DFT results

(111)-oriented cubic La2O3 surface
functional: r2SCAN
surface energy: 0.75 J/m²

dysprosium hafnium oxide (Dy2Hf2O7) [No. 227], (111) surface plane
functional: r2SCAN
surface energy: 1.08 J/m²

AcAl2 intermetallic [No. 227], (331) surface plane
functional: r2SCAN
surface energy: 0.94 J/m²

Cs3GdSc2O6 [C2/m], (130) surface
functional: r2SCAN
surface energy: 0.26 J/m²